Computed values

formula, space group, theory, result
Sc2Ta4Al3C3, C2/c, r2SCAN meta-GGA, Sc 3d electron count per atom (filled states) 1.8; normalized first moment of the occupied Sc 3d projected density of states about EF -2.46 eV; Ta 5d electron count per atom (filled states) 3.9; normalized first moment of the occupied Ta 5d projected density of states about EF -3.31 eV; Al 3p electron count per atom (filled states) 2.4; normalized first moment of the occupied Al 3p projected density of states about EF -3.27 eV
Sr3Ge4Si2, C2/m, r2SCAN meta-GGA, 400–700 nm absorption cross section per volume of a sphere in water in the small-particle limit 13 μm²/μm³; 700–1350 nm absorption cross section per volume of a sphere in water in the small-particle limit 11 μm²/μm³
SrAm2Ti2O7, I4/mmm, r2SCAN+U, average Sr Bader charge 1.62 e; average Am Bader charge 1.68 e; average Ti Bader charge 2.28 e; average O Bader charge -1.36 e
Ba2RhSbO6, Fm-3m, r2SCAN meta-GGA, average Bader volume per Ba atom 20.9 Å^3; average Bader volume per Rh atom 11.8 Å^3; average Bader volume per Sb atom 8.6 Å^3; average Bader volume per O atom 12.0 Å^3
SrYNi10, Pmmm, r2SCAN+SOC, MCA constant 0.56 MJ/m³; E_MAE 0.057 meV per magnetic atom; magnetocrystalline anisotropy field μ₀H_A 4.6 T; hardness parameter κ 2.78; theoretical (BH)_max 18 kJ/m³; spin-only magnetisation 0.30 T
CuGeTeO6, C2/c, r2SCAN+U, average on-site plus induced spin moment μs per Cu 1 μ_B
LaZrSn, I4/mmm, r2SCAN meta-GGA, average imaginary part of the interband relative permittivity (800–2500 nm) 21
MnZn6Al, P4/mmm, r2SCAN meta-GGA, Vzz(Mn) -0.66 ×10²¹ V/m²; electric field gradient asymmetry η at the manganese nucleus 0.16; Mn quadrupolar coupling constant CQ (absolute value) 5.31 MHz; highest nuclear quadrupole resonance frequency of manganese 1.58 MHz; Vzz(Al) 0.52 ×10²¹ V/m²; electric field gradient asymmetry η at the aluminum nucleus 0.63